| crystal | space group | case | functional | electron effective mass m* [m0] |
|---|---|---|---|---|
| Ge2BiSb3Te8 | Pm | sheet, 1 layer | rev-vdW-DF2 | 0.09 |
| MgInPO5 | P21/c | - | DFT (PBEsol) | 0.46 |